At the r2SCAN+rVV10 level, NbTaNa2Te4 (space group P-6m2) shows a bulk modulus B0 of 54 GPa.
According to r2SCAN meta-GGA, the (0001) face of ZrSm5N6 (space group P63/mmc) has a specific surface energy of 1.95 J m⁻².